DFT results

compound & space group & case & method & remark & result \\
\hline
bare Rh(111) & - & Si atom (in Cl2Si; bonded to 2 Cl, and to 3 Rh of the surface) of reacted SiHCl3 (split into Cl2Si (on Rh), H (on Rh) and Cl (on Rh)), coverage 1.01 per nm² & r²SCAN on r²SCAN+rVV10 geometries & other products may be lower & atoms-in-molecules (AIM) charge on Si in the ground state 1.99 e; Bader charge on Si in the core-hole state, including the charge of the hole 0.98 e; ΔN$_{Bader}$ of the adsorbate (core-hole state minus ground state, overestimates charge transfer) 1.59 \\
an extra La atom in borosilicate glass with four B to 15 Si & - & charge 0, mean over cells' lowest sites & DFT-r2SCAN & the glass is a bond-switching model & q$_{Bader}$(La) 1.99 e; N↑ − N↓ 1 μ_B \\
an O vacancy with added H and F near the interface of SiO2 on the polar faces of 4H-SiC & - & 0.9 Å into the amorphous SiO2 from interface 1, the Si face, (0001), of 4H-SiC against SiO2 & HISS & one site in one model; its depth differs with its charge; the same calculation in HSE06 missed its lab check & ε(+2/0) − E$_{VBM}$, 4H-SiC 1.55 eV \\
m-HfO$_2$ & - & vacant Hf site next to a vacant O site, on O bonded to 3 Hf at 2.08 Å on average, magnetization 0 μB per cell at charge -2 and 1 μB per cell at charge -3, not the lowest-energy form at charge -2 & DFT-HSE06 & - & (2-/3-) thermodynamic transition level above the valence band edge 4.99 eV; (2-/3-) thermodynamic transition level below the conduction band edge 0.73 eV \\
α-cristobalite SiO$_2$(101) slab with single (Q3) silanols at a coverage of 4.9 nm⁻² & - & C atom (in a molecule with no bond to the surface; bonded to 3 H and C; one of 3 alike) of intact adsorbed Sb(OEt)3, adsorbed at a surface density of 0.61 × 10¹⁴ per cm² & r²SCAN on r²SCAN+rVV10 geometries & - & atoms-in-molecules (AIM) charge on C in the ground state 0.06 e; initial-state ΔBE(C 1s) range across like atoms (max − min) 0.17 eV \\
Ti-segregated Ru(0001)/TaN(0001) coincidence interface, with TaN in the WC prototype and N-terminated & - & Ru-site substitutional solute 1.0 Å off the interface plane, 1 solute per 1.01 nm², 16:13 surface-cell ratio, 13.9° in-plane rotation, TaN under 2.2% and 2.2% strain & DFT-r2SCAN & not checked against measurements; an idealized interface, with no sites tried inside the TaN & impurity segregation energy with respect to the substitutional position in bulk Ru (negative = attractive) -0.85 eV \\
GaP & F$\bar{4}$3m, no. 216 & under (111)[1$\bar{1}$0] shear, all other stress components relaxed & DFT-r2SCAN & - & separation of the gallium–phosphorus neighbours most extended by the load when sheared to 17.5% strain 2.392 Å; separation of the gallium–phosphorus neighbours most extended by the load when sheared to 21% strain 2.405 Å; separation of the gallium–phosphorus neighbours most extended by the load when sheared to 24.5% strain 2.420 Å; separation of the gallium–phosphorus neighbours most extended by the load when sheared to 28% strain 2.434 Å; separation of the gallium–phosphorus neighbours most extended by the load when sheared to 31.5% strain 2.448 Å; separation of the gallium–phosphorus neighbours most extended by the load when sheared to 35% strain 2.463 Å \\
MgO & Fm$\bar{3}$m, no. 225 & Hg substituting for Mg, charge +2, spin 1, about Oh symmetry, nucleus: Hg with 6 O at 2.15 to 2.16 Å, part of the defect and with the most spin & DFT-HSE06 & the isotropic part lacks core polarization & isotropic ¹⁹⁹Hg hyperfine coupling a -1660 MHz; anisotropic ¹⁹⁹Hg hyperfine constant b (A∥ = a + 2b) 0.00 MHz \\
the reaction Si3H8* → SiH3SiH2SiH2* + H* on Si-terminated C54-TiSi2(111) precovered with 15.4 F per nm² & - & 1.36 nm² cell & r²SCAN+rVV10//rev-vdW-DF2 & the same calculation in rev-vdW-DF2 missed its lab check on clean surfaces' barriers; the surface itself rearranges; the layer rearranges into a lower form than its reference; an adsorbed state may be short-lived; it may split as it lands; the layer has a lower arrangement that the search missed; counts from the reactant's rearranged layer; may include a further rebuilding of the surface & reaction barrier measured from the adsorbed reactant 1.47 eV \\
amorphous Ga-Zn oxide (Ga:Zn = 1:1) & - & O atom (bonded to 1 Ga and 2 Zn; 3.13 Å from the defect) at interstitial H (charge +1; as a hydroxyl; nearest metals Zn at 2.3 Å, Zn at 2.4 Å, Zn at 2.4 Å, Zn at 2.6 Å and Ga at 3.6 Å) & DFT-r2SCAN & not checked against measurements; a learned potential made the glass; without the cell's charged background, about 0.2 eV higher per unit of positive charge; with the core hole its sign may differ & O 1s binding energy shift without final-state effects, relative to the O average in the defect-free film 0.13 eV; O 1s binding energy shift in the initial-state approximation, relative to the same atom without the defect 0.31 eV \\
amorphous indium gallium zinc oxide with an atomic ratio of In:Ga:Zn = 3:1:2 & - & O atom (neighbours Ga at 1.88 Å (which has 4 O), In at 2.08 Å (5 O), Zn at 2.16 Å (4 O), In at 2.28 Å (6 O); 2.06 Å from the defect) at an O vacancy (charge +2; the missing O was bonded to 1 In, 1 Ga and 1 Zn; nearest metals Zn at 1.8 Å, Ga at 2.0 Å, In at 2.6 Å, In at 3.3 Å and In at 3.4 Å), spectral broadening 1 eV, measured ZnO peak used as the energy calibration standard & r²SCAN with half a core hole & not checked against measurements; a learned potential made the glass; the structure isn't a minimum in HSE06 & X-ray absorption cross-section σ at O K-edge peak 1 of 4 1.05 Mb; σ$_{peak}$ (O K-edge, 2nd of 4 peaks) 0.83 Mb; maximum cross-section of the 3rd of 4 peaks in the O K-edge absorption spectrum 0.95 Mb; O K-edge NEXAFS peak height (absolute cross section, 4th of 4 peaks) 0.77 Mb \\
diamond cubic Si & Fd-3m & Al on Si's site next to Ga on Si's site, net spin 1 μB at charge -1 and 0 μB at charge -2 & HISS & the pair isn't bound at some charges; such barriers missed their lab check, and real ones can be far lower & classical e⁻ capture barrier (CCD curve crossing, q$_{initial}$ = -1) 0.00 eV; Marcus activation energy for electron capture by the defect in charge state -1 0.00 eV; ΔE$_b$ for h⁺ capture (Marcus), initial charge state -2 0.92 eV \\